Calculated properties

- amorphous In-Ga mixed oxide with a molar In-to-Ga ratio of 1:2, Ga atom (bonded to 4 O; 2.87 Å from the defect) at an O vacancy (charge +2; the missing O was bonded to 2 Ga; nearest metals Ga at 2.2 Å, Ga at 2.7 Å, Ga at 2.9 Å, In at 3.4 Å and In at 3.5 Å): LAK on r2SCAN geometries (remark: such values missed their lab check; a learned potential made the glass; the sign means little, as η is near 1) quadrupole coupling C_Q of ⁷¹Ga 34.7 MHz
- tungsten diselenide (P63/mmc, No. 194), 2H, relaxed (pure) shear in the (0001)[2-1-10] system: rev-vdW-DF2 (remark: the same calculation in r2SCAN+rVV10 missed its lab check) ideal shear strength (first peak of the true stress) 0.57 GPa
- carbon interstitial (C_i) in the vicinity of the Al2O3–4H-SiC(0001) interface, 3.6 Å into the 4H-SiC from interface 2, the C face, (000-1), of 4H-SiC against Al2O3, bonded to 1 C + 3 Si at charge +2, bonded to 1 C + 3 Si at charge -2: TASK (remark: one site in one model; includes a wider rearrangement of the stack; not converged with the cell's size; the same calculation in HSE06 missed its lab check) effective correlation energy U (charge +1) -0.34 eV, effective correlation energy U (charge 0) 1.08 eV, effective correlation energy U (charge -1) 0.20 eV
- Al(N(CH3)2)2(dmap) adsorbed on Al-terminated NiAl(100), dmap: 1-dimethylamino-2-propoxide: r2SCAN+rVV10//rev-vdW-DF2 (remark: the same calculation in rev-vdW-DF2 missed its lab check on binding energies) harmonic free energy of adsorption at 10 Pa (200 °C) -1.89 eV, harmonic free energy of adsorption at 10 Pa (300 °C) -1.55 eV, harmonic free energy of adsorption at 10 Pa (400 °C) -1.22 eV
- Langmuir–Hinshelwood step IrCl3* + Si* → IrCl2* + SiCl* on the (111) surface of Ir precovered with 7.8 Si per nm², A = 1.03 nm²: harmonic transition-state theory on rev-vdW-DF2 (remark: this method missed its lab check on clean surfaces' barriers; the surface itself rearranges; a pose with a barely broken bond is lower; an adsorbed state may be short-lived; it may split as it lands; only an estimate, as no saddle converged; may be too fast, as any rise to the separated fragments isn't counted) log10 of the forward rate constant in s⁻¹ (200 °C, per site at unit coverages) 13.0, log10 of the forward rate constant in s⁻¹ (300 °C, per site at unit coverages) 13.1, log10 of the forward rate constant in s⁻¹ (400 °C, per site at unit coverages) 13.1
- a single Pd adatom on bare GaAs(110), unreacted with the surface: r2SCAN+rVV10 (remark: this method missed its lab check) binding energy against the free atom (positive if bound) 3.93 eV
- the reaction SiH2I2* → SiHI2* + H* on Si-terminated CoSi2(111) precovered with 6.3 I per nm², 1.12 nm² cell: RPBE//rev-vdW-DF2 (remark: the layer has a lower arrangement that the search missed; the reactant is unbound in this method, so this means little) activation barrier from the adsorbed reactant 1.31 eV
- m-hafnia, indium–fluorine complex (InHf–FO), at the O site with 3 Hf neighbors (average distance 2.08 Å), spin moment 1 μB in the +1 charge state and 0 μB in the 0 charge state: HISS (remark: the host itself traps this carrier about as well; this method missed its lab check) transition level above valence band (+1/0) 0.87 eV, transition level below conduction band (+1/0) 5.70 eV
- InGaZnO4 in the amorphous phase, Ga atom (bonded to 4 O; 3.45 Å from the defect) at interstitial H (charge -1; as a hydroxyl; nearest metals Ga at 2.6 Å, Ga at 2.7 Å, In at 2.9 Å, Ga at 3.0 Å and Ga at 3.4 Å): DFT-r2SCAN (remark: not checked against measurements; a learned potential made the glass; metals trap two of the electrons, and in HSE06 such forms are almost never as stable as charge +1; includes a lasting rearrangement of the glass; without the cell's charged background, about 0.2 eV higher per unit of positive charge; with the core hole its sign may differ) initial-state Ga 1s binding-energy shift (relative to its element's mean in the defect-free film) 0.33 eV, initial-state Ga 1s binding-energy shift (relative to the same atom without the defect) -0.14 eV
- amorphous SiO2 surface model (OH coverage = 4.1 nm⁻²), band of the O-H stretch of hydrogen-bonded OH bonded to Si (one mode per cell) at the reacting site before the step O-H* + O-HfBr3* → (O)2HfBr2* + HBr (earlier: HfBr4 binds at O-H and loses Br as HBr), simulation cell of 1.5 nm²: rev-vdW-DF2 (remark: not checked against measurements; one small patch, and a learned potential made the glass) infrared intensity (per cell, field normal to the surface) 25 km/mol
- Sn-doped BP (F-43m, 6.7×10²⁰ cm⁻³, 1.56% of B sites substituted), neutral dopants in a periodic supercell, undoped r2SCAN lattice parameters, without SOC: DFT-r2SCAN (remark: not checked against measurements) band velocity relative to the undoped band's (corrected for the array's band folding, at the Fermi surface) 0.99, spectral weight kept by the unfolded band (at the Fermi surface) 88 %, share of the band on Sn (at the Fermi surface) 4.0 %, share of the band on the replaced atom before doping (at the Fermi surface) 0.6 %
- amorphous In-Ga-Zn oxide (In:Ga:Zn = 3:1:1), 17 O atoms (those within 4 Å of the defect) at an O vacancy with one H 2.2 Å away (charge -1; as H on metal; the missing O was bonded to 2 In and 1 Zn; the metals nearest to the vacant site are In at 1.6 Å, Zn at 1.7 Å, In at 2.4 Å, Ga at 3.3 Å and In at 3.5 Å): DFT-r2SCAN (remark: not checked against measurements; a learned potential made the glass; it may ionize in a larger cell; metals trap two of the electrons, and in HSE06 such forms are almost never as stable as charge +1; without the cell's charged background, about 0.2 eV higher per unit of positive charge) mean initial-state O 1s binding-energy shift (relative to the same atoms without the defect) -0.07 eV
- cristobalite-like germanium diselenide (I-42d, No. 122), potassium interstitial defect (K_i), Δμi = 0 for all elements, relative to the elemental phases: DFT-HSE06 (remark: a lower state may be missing; not checked against measurements) formation energy with Fermi level in mid gap -0.64 eV, most stable charge with Fermi level in mid gap 1 e, formation energy with Fermi level at valence band top (charge +1) -1.86 eV
- monoclinic zirconium dioxide, titanium–lanthanum complex (TiZr–LaZr), charge -2, spin 1/2, about C1 symmetry, nucleus: Zr with 7 O at 2.06 to 2.23 Å, 3.27 Å from the atom with the most spin: DD-PBE0 on HSE06 geometries (remark: hardly checked against measurements for such a metal; the isotropic part is numerically unsure by about 3 MHz; the isotropic part lacks core polarization) isotropic ⁹¹Zr hyperfine coupling a -2.99 MHz
- O vacancy in the interfacial region between an amorphous Al2O3 film and the ZnO(11-20) substrate, 1.3 Å into the amorphous Al2O3 from interface 2, at a site bonded to 2 Al + 1 Zn, Fermi level at the VBM of ZnO, against O2 molecules: HISS (remark: one site in one model; not checked against measurements) formation energy (charge 0) 5.87 eV
- clean (010) surface of β-Ga2O3, surface O atom (bonded to 2 Ga, and to Zr of the adsorbate; 0.1 Å below the adsorbate-free surface's top heavy atom; one of 2 alike) beside reacted ZrCl4 (split into Cl3Zr (on Ga and O) and Cl (on Ga)), adsorption density 0.73 nm⁻²: r2SCAN ΔSCF on r2SCAN+rVV10 geometries (remark: its lab check passed, but had no case like this; the surface is metastable, as it has a lower form; other products may be lower) core-level O 1s binding energy (from the vacuum level of the adsorbate-free surface, calibrated to one measured line) 536.01 eV, core-level O 1s binding-energy shift (relative to the substrate's own line) -0.33 eV, initial-state part of the O 1s shift (relative to the substrate's own line) -0.15 eV, final-state (screening) part of the O 1s shift (relative to the substrate's own line) -0.18 eV
- gas-phase ligand exchange B(CH3)3 + Si(CH3)3(N(CH3)2) → B(CH3)2(N(CH3)2) + Si(CH3)4: CCSD(T)//ωB97X-D3(BJ) (remark: not checked against measurements) reaction enthalpy at 298 K -76.1 kJ/mol
- a free-standing (0001) film of 10 cation layers cut from wurtzite (P63mc) GaN, 2×2 cell, with 3 × (OH⁻ added on the positive face and H⁺ added on the negative face) per 35 Å² cell: PBEsol on r2SCAN+rVV10 geometries (remark: not checked against measurements; sensitive to the arrangement of H) vacuum level at the polarization's positive face minus that at its negative face 1.21 eV
- zinc-blende cadmium sulphide (F-43m, No. 216), argon interstitial defect (Ar_i), at the chemical-potential limit giving the lowest formation energy, Δμ(Ar) = 0 eV (elemental reference): r2SCAN with HSE06 band edges (remark: a lower state may be missing; not checked against measurements) formation energy with Fermi level at valence band top (charge 0) 2.87 eV, formation energy with Fermi level in mid gap 2.87 eV
- cubic scandia (Ia-3, No. 206), magnesium–magnesium complex (MgSc–MgSc), most stable geometry for each charge state: DD-r2SCAN (remark: the pair may not be bound; not checked against measurements) relaxation volume (charge -2, Fermi level at the valence band top) -1.0 Å³, relaxation volume (charge -2, Fermi level at the conduction band bottom) -3.6 Å³, slope of the formation energy with tensile biaxial strain in the (001) plane (charge -2, Fermi level at the valence band top, minimum over orientations) 9 meV/%, slope of the formation energy with tensile biaxial strain in the (001) plane (charge -2, Fermi level at the valence band top, maximum over orientations) 17 meV/%, slope of the formation energy with tensile strain under uniaxial stress along [110] (charge -2, Fermi level at the valence band top, minimum over orientations) -3 meV/%, slope of the formation energy with tensile strain under uniaxial stress along [110] (charge -2, Fermi level at the valence band top, maximum over orientations) 15 meV/%
- the gas-phase oxidative addition PtCl2(CO)2 + HBr → PtHBrCl2(CO)2: PW6B95-D3(BJ)//ωB97X-D3(BJ) (remark: the same calculation in ωB97M-V missed its lab check on transition metals' reaction enthalpies) reaction enthalpy at 298 K 95.4 kJ/mol
- model 2 of the a-SiO2/a-InGaZnO4 interface with a nearby O vacancy and added N, z = 1.3 Å into amorphous InGaZnO4, with z = 0 at interface 2: DFT-HSE06 (remark: one site in one model; this method missed its lab check) isotropic N-14 hyperfine coupling of the atom with the most spin (charge state +4) 50.8 MHz
- cleavage of CH3NH2* into CH2NH2* and H* on Al/Cu-terminated η2-CuAl(001) (setting with b shortest and a longest): harmonic transition-state theory on optB88-vdW//rev-vdW-DF2 (remark: the same calculation in rev-vdW-DF2 missed its lab check on barriers) log10 of the forward rate constant in s⁻¹ (200 °C) -2.6, log10 of the forward rate constant in s⁻¹ (300 °C) -0.1, log10 of the forward rate constant in s⁻¹ (400 °C) 1.7, log10 of the backward rate constant in s⁻¹ (300 °C, per site at unit coverages) -1.9, log10 of the reaction probability per collision from the gas (300 °C) -5.1
- the gas-phase dissociative ionization e⁻ + Cr(acac) → Cr + acac⁺ (rearranged) + 2 e⁻, acac: acetylacetonato: CCSD(T)//ωB97X-D3(BJ) (remark: not checked against measurements) thermochemical threshold energy at 0 K 12.01 eV
- copper dialuminide (I4/mcm, No. 140), Cl-O pair (Cl off-centre on a vacant Al site and interstitial O), theta phase, supercell of 96 atoms when defect-free: DFT-r2SCAN (remark: not checked against measurements; the lone Cl has another site of nearly the same energy; may include binding to the vacancy beside Cl; only an order of magnitude, with no vibrational entropy) log10 of the equilibrium pairing constant (the pairs' concentration over the product of the lone atoms', all per host atom, in dilute solution at 100 °C) 4.5, log10 of the equilibrium pairing constant (the pairs' concentration over the product of the lone atoms', all per host atom, in dilute solution at 400 °C) 2.8
- a regular O atom near the interface of nitrided SiO2 on the polar faces of 4H-SiC, 0.6 Å into the amorphous SiO2 from interface 2, the C face, (000-1), of 4H-SiC against nitrided SiO2, total charge +1, reaction: H in a bond of the channel → H on the interface's O: HISS (remark: one path at one site in one model; not checked against measurements) forward barrier 1.44 eV, reverse barrier 2.48 eV, reaction energy (final less initial state) -1.04 eV
- GaInAs2, recoiling As atom, CuAu-ordered zinc blende structure, bonded to 2 Ga and 2 In, 144-atom cell at 0 K, kicked along [1 -0.15 -0.7], 42° from pointing at a bonded neighbour, on a line that passes 1.1 Å from the As atom 4.2 Å ahead: r2SCAN molecular dynamics (remark: not checked against measurements; from the kinematics of one head-on collision with a free atom) minimum H ion energy to give the threshold recoil (for any lasting damage) 286 eV, minimum He ion energy to give the threshold recoil (for any lasting damage) 77.9 eV, minimum B ion energy to give the threshold recoil (for any lasting damage) 34.0 eV, minimum F ion energy to give the threshold recoil (for any lasting damage) 23.2 eV, minimum Ar ion energy to give the threshold recoil (for any lasting damage) 16.5 eV, minimum As ion energy to give the threshold recoil (for any lasting damage) 15.0 eV
- Ca interface diffusion at the Rh(111) ∥ α-Al2O3(0001) CSL interface (Al-terminated), near-coincidence 3:1 cell, rotated through 30°, Al2O3 layer under -2.2% and -2.2% in-plane strain: DFT-PBEsol (remark: the same calculation in r2SCAN missed its lab check; an idealized interface; the cell's two interfaces act on each other across the thin layer) activation energy including any defect formation (along [-101]) 2.53 eV, activation energy including any defect formation (along [1-21]) 2.53 eV, activation energy in the easiest direction minus the bulk's -0.98 eV, activation energy in the easiest direction minus the bulk's, plus the segregation energy -3.01 eV
- CdMg3Te4 (P-43m, No. 215), platinum-for-magnesium substitution (PtMg), alloy with an ordered atomic arrangement: r2SCAN+rVV10 (remark: this charge state isn't settled) Bader charge of the Pt atom (defect charge +2) -0.29 e, Bader charge of the Pt atom (defect charge +1) -0.26 e, Bader charge of the Pt atom (defect charge 0) -0.25 e
- the reaction AlH(CH3)2* → Al(CH3)2* + H* on Al-terminated Ni2Al3(10-11): r2SCAN+rVV10//rev-vdW-DF2 (remark: this method puts whole depositions too far uphill) reaction energy (each species adsorbed separately) -0.09 eV
- anatase titanium dioxide, magnesium-for-titanium substitution (MgTi), spin magnetic moments of 1 and 0 μB in charge states +1 and 0, respectively: HISS (remark: the same atoms are lower as another defect; the host itself traps this carrier about as well; this method missed its lab check) transition level above valence band (+1/0) 1.43 eV, transition level below conduction band (+1/0) 3.04 eV
- silicon carbide (P63mc, No. 186), wurtzite, uniaxial tension along [10-10], all other stress components relaxed: DFT-r2SCAN lowest phonon frequency (over a small supercell's wavevectors without the translations, negative if imaginary, at 15% tensile strain) 5.84 THz